Computed values

* methylated amorphous SiO2 (a model of SiOCH), with 2.8 Si-CH3 and 1.4 OH per nm², reaction O-H* + Ru(EtCp)2 → O-Ru(EtCp)* + EtCpH (Ru(EtCp)2 = bis(ethylcyclopentadienyl)ruthenium) at a full inhibitor layer of butyltrihydroxysilane (bound by Si(nBu)(OH)3 → SiC4H11O3* + H*; 2.8 per nm²), less one molecule per cell,, 1.45 nm² cell, gas at 10 Pa: transition-state theory on ωB97M-V//r²SCAN+rVV10 (remark: not checked against measurements; one patch of a glass that a learned potential made; the slab may have a lower form; with estimated vibrations) log10 of the net rate per site in s⁻¹, ignoring competing reactions (150 °C) -24.0, log10 of the net rate per site in s⁻¹, ignoring competing reactions (250 °C) -19.7, log10 of the net rate per site in s⁻¹, ignoring competing reactions (350 °C) -16.7
* Ru(EtCp)2 adsorbed on bare monoclinic HfO2(-111), molecularly adsorbed at 0.76 per nm²: rev-vdW-DF2//r²SCAN+rVV10 (remark: not checked against measurements) adsorption energy (negative if bound) -0.95 eV
* GaN (wurtzite), Zn content 8.33% and Hf content 8.33% of cation sites, stress-free, one Ga40Zn4Hf4N48 SQS, homogeneous ferroelectric reversal along the path through the layered-hexagonal nonpolar reference: LDA (remark: the same calculation in r2SCAN+rVV10 missed its lab check; real films switch at far lower fields) intrinsic coercive field from the path's steepest slope (forward) 31.2 MV/cm, intrinsic coercive field from the path's steepest slope (backward) 30.3 MV/cm
* gas-phase reaction Si3H8 → SiH3SiSiH3 + H2: PBE0-D3(BJ) (remark: the same calculation in ωB97M-V missed its lab check on main-group barriers; the saddle lies below the separated products) activation enthalpy at 298 K (one step) 189.6 kJ/mol, activation entropy at 298 K and 1 bar (one step) 5 J/(mol K)
* gas-phase reaction AlMeCl2(py) → AlMeCl2 + pyridine, py: pyridine: ωB97M(2)//PBE0-D3(BJ) (remark: this method missed its lab check) bond dissociation enthalpy at 298 K 147.1 kJ/mol
* reaction TiF2(OH)(g) → TiF2(g) + OH(g): PBE0-D3(BJ)//ωB97X-D3(BJ) (remark: not checked against measurements) bond dissociation energy at 0 K 5.05 eV
* amorphous In-Ga-Zn-O (In:Ga:Zn = 2:1:1), Ga atom (bonded to 4 O; 2.96 Å from the defect) at interstitial H (charge -1; as a hydroxyl; nearest metals In at 2.5 Å, In at 2.7 Å, Zn at 2.7 Å, In at 2.8 Å and Ga at 3.0 Å): HSE06 on r²SCAN geometries (remark: such values missed their lab check; a learned potential made the glass; metals trap two of the electrons, and in HSE06 such forms are almost never as stable as charge +1; includes a lasting rearrangement of the glass) quadrupole coupling C_Q of ⁷¹Ga -13.1 MHz
* Si + Si system (two neutral atoms in free space), pair energy minus the sum of the isolated-atom energies, lowest state found: scalar-relativistic MP2 (remark: not checked against measurements) interaction energy (0.4 Å apart) 957.1 eV, interaction energy (0.45 Å apart) 742.5 eV, interaction energy (0.5 Å apart) 552.1 eV, interaction energy (0.6 Å apart) 309.3 eV, interaction energy (0.7 Å apart) 183.6 eV, interaction energy (0.8 Å apart) 115.2 eV
* zinc-blende SiGe, B interstitial defect (B_{i}), an ordered alloy, charge -1, Cs symmetry, local vibrational mode: the highest of 5 found about its light atoms: r2SCAN (remark: the defect has a further local mode, which wasn't calculated; may depend on the cell's size and k-points) harmonic wavenumber 682 cm-1, harmonic wavenumber (¹⁰B in place of ¹¹B at the defect's B) 710 cm-1, harmonic wavenumber (³⁰Si in place of ²⁸Si at a Si 2.06 Å from the defect's B) 680 cm-1
* gaseous Ni(OH)⁺, triplet, cation of: hydroxonickel: ωB97X-D3(BJ) harmonic wavenumber (mode 1 of 3 in ascending order) 604 cm-1, harmonic wavenumber (mode 2 of 3 in ascending order) 756 cm-1, harmonic wavenumber (mode 3 of 3 in ascending order) 3788 cm-1
* gas-phase dissociative electron attachment e⁻ + WF5(NHtBu) → WF5 + NHtBu⁻: ωB97M-V//ωB97X-D3(BJ) (remark: not checked against measurements) thermochemical threshold energy at 0 K 2.41 eV
* amorphous Al2O3 with 7.2 OH per nm², C atom (in C12H33HfN4; bonded to 2 H, N and C; C-N 1.46 Å, C-C 1.53 Å; one of 3 alike) of reacted Hf(NEtMe)4 (turned into C12H33HfN4 (with H from the slab, on O)), coverage 0.45 per nm²: r²SCAN+rVV10 (remark: one small patch, and a learned potential made the glass; the surface is metastable, as it has a lower form; other products may be lower) shortest bond length C-H 1.09 Å, longest bond length C-H 1.11 Å, height above the adsorbate-free surface's top heavy atom 4.3 Å
* the aqueous equilibrium [WO2(OH)2(H2O)2] + C4H6O6 ⇌ [WO(C4H4O6)(OH)2(H2O)] + 2 H2O, ligand, in any protonation state: L-tartrate: LC-ωPBE-D3(BJ)/SMD//B3LYP-D4 with no outer waters (remark: not checked against measurements, and ωB97M-V/SMD's mean absolute error on binding constants is 8.1 log units) log10 of the equilibrium constant at 25 °C 5.4
* Re on Mo's site in free-standing monolayer 2H-MoTe2: rev-vdW-DF2 (remark: such values missed their lab check) transition level above valence band (+1/0) 0.69 eV, transition level below conduction band (+1/0) 0.41 eV, transition level relative to the vacuum level (+1/0) -4.39 eV, transition level above valence band (0/-1) 1.32 eV, transition level below conduction band (0/-1) -0.21 eV, transition level relative to the vacuum level (0/-1) -3.76 eV
* amorphous In-Ga-Zn-O (In:Ga:Zn = 1:2:1), Zn atom (bonded to 5 O; to 4 O without the defect; 3.90 Å from the defect) at an O vacancy holding one H (charge -1; as H on metal; the missing O was bonded to 1 In, 2 Ga and 1 Zn; nearest metals Zn at 1.8 Å, In at 2.2 Å, Ga at 2.4 Å, Ga at 3.1 Å and Zn at 3.4 Å): HSE06 on r²SCAN geometries (remark: such values missed their lab check; a learned potential made the glass; it may ionize in a larger cell; metals trap two of the electrons, and in HSE06 such forms are almost never as stable as charge +1) quadrupole coupling C_Q of ⁶⁷Zn 21.7 MHz
* amorphous InGaZnO4 (cooled at 270 K/ps), O atom (bonded to 1 In, 2 Ga and 1 Zn; to 1 In and 2 Ga without the defect; 3.03 Å from the defect) at an O vacancy (charge 0; the missing O was bonded to 1 In and 2 Ga; nearest metals Ga at 1.4 Å, Ga at 1.5 Å, In at 2.3 Å, In at 3.3 Å and In at 3.7 Å): LAK on r²SCAN geometries (remark: such values missed their lab check; a learned potential made the glass; includes a lasting rearrangement of the glass) quadrupole coupling C_Q of ¹⁷O 2.98 MHz
* amorphous In-Ga mixed oxide with a molar In-to-Ga ratio of 1:1, O atom (bonded to 2 In and 2 Ga at 1.98 to 2.10 Å), defect-free, melt-quenched sample 2: HSE06 on r²SCAN geometries (remark: such values missed their lab check; a learned potential made the glass) quadrupole coupling C_Q of ¹⁷O -1.80 MHz
* solid Co(C8H12)(C9H7) (C8H12 has SMILES CC1=C(C)C(C)=C1C, C9H7 has SMILES c1cc[c-]2cccc2c1), molecular solid, SG P21, 2 f.u./primitive cell: rev-vdW-DF2 (remark: this method missed its lab check on differences between like compounds; this functional's sublimation energies depend on the pseudopotentials) static sublimation energy (no vibrations) 104.3 kJ/mol, sublimation enthalpy at 298 K 98.5 kJ/mol, energy to separate the crystal into unrelaxed molecules 108.0 kJ/mol, energy change of a free molecule on relaxing from its shape in the crystal -3.7 kJ/mol
* tungsten silicide (I4/mmm), freestanding [100]-oriented nanowire, 0.57 nm in diameter,, longitudinal transport at 300 K, one 6-atom W2Si4 unit per period: RPBE on rescaled r²SCAN geometries (remark: not checked against measurements; partly reconstructed from the ideal cut; very sensitive to the Fermi level) ballistic conductance (Fermi level shifted by -0.2 eV) 3.06 G₀, ballistic conductance (Fermi level shifted by -0.1 eV) 2.80 G₀, ballistic conductance (Fermi level shifted by +0.1 eV) 1.75 G₀, ballistic conductance (Fermi level shifted by +0.2 eV) 3.98 G₀
* bixbyite yttrium sesquioxide, Cu dopant on an Y site (Cu_{Y}), lowest-energy structure taken separately for each charge: DD-r²SCAN (remark: the supercell may bias an open shell's anisotropy; not checked against measurements) slope of the formation energy with tensile biaxial strain in the (001) plane (charge 0) 134 meV/%, slope of the formation energy with tensile strain under uniaxial stress along [110] (charge 0, minimum over orientations) 39 meV/%, slope of the formation energy with tensile strain under uniaxial stress along [110] (charge 0, maximum over orientations) 70 meV/%
* Co(CH2CHCH2)* + O* -> Co* + CH2CHCH2O* on cobalt(0001): harmonic transition-state theory on optB88-vdW//rev-vdW-DF2 (remark: the same calculation in rev-vdW-DF2 missed its lab check on barriers; the saddle is only one stage's, and another may be higher; DFT didn't follow the whole path) log10 of the forward rate constant in s⁻¹ (200 °C, per site at unit coverages) -3.8, log10 of the forward rate constant in s⁻¹ (300 °C, per site at unit coverages) -0.9, log10 of the forward rate constant in s⁻¹ (400 °C, per site at unit coverages) 1.2, log10 of the backward rate constant in s⁻¹ (300 °C, per site at unit coverages) 5.6
* free-standing puckered GeS ML with S at one Ge site: rev-vdW-DF2 (remark: one charge is never the lowest in HSE06 (negative U); an unsure charge correction; such values missed their lab check) transition level above valence band (-1/-2) 1.22 eV, transition level below conduction band (-1/-2) 0.43 eV, transition level relative to the vacuum level (-1/-2) -3.93 eV
* w-AlN:Lu with Lu at 41.7% of cation sites, zero stress, single Al28Lu20N48 SQS, monodomain state: r2SCAN (remark: not checked against measurements) piezoelectric constant e33 2.21 C/m², piezoelectric constant e31 -0.70 C/m², piezoelectric constant e15 -0.27 C/m², piezoelectric constant e31,f of a clamped film -2.10 C/m²
* reaction Ru(cod)(CO)3* + O* → Ru(cyclo[CCH2CH2CHCHCH2CH2CH])(CO)3* + OH* on Ru(0001), cod: 1,5-cyclooctadiene: optB88-vdW//rev-vdW-DF2 (remark: the same calculation in rev-vdW-DF2 missed its lab check; a ligand is bound by another atom than usual; only an estimate, as no saddle converged) activation barrier from the separately adsorbed reactants 2.03 eV
* bare Cu(111), reaction HfCl4 → HfCl3* + Cl* at a full inhibitor layer of pyrrole (bound by pyrrole → C4H4N* + ½ H2; 4.0 per nm²), less one molecule per cell,, 1.48 nm² cell: r²SCAN+rVV10 (remark: not checked against measurements; an unconfirmed saddle; the inhibitors move aside, over an unknown barrier) transition-state energy (relative to the separated reactants) -1.04 eV, activation barrier (from the adsorbed state) 1.08 eV, shift of the transition-state energy by the inhibitor (inhibited less uninhibited surface, each at its best site) 0.07 eV
* cobalt disilicide (Fm-3m), Co on the Si site (Co_{Si}): RPBE + dilute-defect thermodynamics (remark: not checked against measurements) effective (Arrhenius) formation energy at 300 °C (stoichiometric crystal) 2.23 eV, effective (Arrhenius) formation energy at 300 °C (0.2 at.% excess Co) 1.31 eV, effective (Arrhenius) formation energy at 300 °C (0.2 at.% excess Si) 2.78 eV
* gas-phase dissociative ionization e⁻ + SnCl(OEt) → SnCl⁺ + OEt + 2 e⁻: PBE0-D3(BJ)//ωB97X-D3(BJ) (remark: not checked against measurements; a structure keeps a stray imaginary mode) thermochemical threshold energy at 0 K 10.45 eV
* CuAu-I GaAlAs2, S dopant on an As site (S_{As}), ordered alloy, elemental reference states for all atomic chemical potentials: HSE06 (remark: not checked against measurements) formation energy with Fermi level in mid gap -0.34 eV, most stable charge with Fermi level in mid gap 1 e, formation energy with Fermi level at valence band top (charge +1) -1.26 eV, formation energy with Fermi level at valence band top (charge 0) 0.54 eV
* fragmentation of surface-bound SiH3SiHSiH3 into SiH3SiH and SiH3 adsorbates on ZrSi2(021) (Si as the terminating layer, unit cell edges c < a < b): RPBE//rev-vdW-DF2 (remark: an earlier saddle may be higher) activation barrier from the adsorbed reactant 0.50 eV
* amorphous In-Ga-Zn-O (In:Ga:Zn = 4:2:3), O atom (bonded to 2 In and 2 Ga; 2.98 Å from the defect) at an O vacancy holding one H (charge +1; as H on metal; the missing O was bonded to 3 In and 1 Zn; nearest metals In at 2.1 Å, In at 2.3 Å, Zn at 2.3 Å, In at 2.4 Å and Zn at 3.2 Å): r2SCAN (remark: not checked against measurements; a learned potential made the glass; without the cell's charged background, about 0.2 eV higher per unit of positive charge; with the core hole its sign may differ) initial-state O 1s binding-energy shift (relative to its element's mean in the defect-free film) 0.04 eV, initial-state O 1s binding-energy shift (relative to the same atom without the defect) 0.20 eV
* amorphous In-Ga-Zn-O (In:Ga:Zn = 3:2:1), O atom (bonded to 2 In, 1 Ga and 1 Zn at 2.03 to 2.24 Å), defect-free, melt-quenched sample 2: HSE06 on r²SCAN geometries (remark: such values missed their lab check; a learned potential made the glass) quadrupole coupling C_Q of ¹⁷O 3.17 MHz
* reaction Rh(EtCp)(CO)2* + O* → Rh(CO)2* + cyclo[C(CH2CH3)(O)CHCHCHCH]* on Rh(111): r²SCAN+rVV10//rev-vdW-DF2 (remark: the same calculation in rev-vdW-DF2 missed its lab check; the saddle is only one stage's, and another may be higher; DFT didn't follow the whole path; the slab's lower magnetic state isn't used) activation barrier from the separately adsorbed reactants 1.66 eV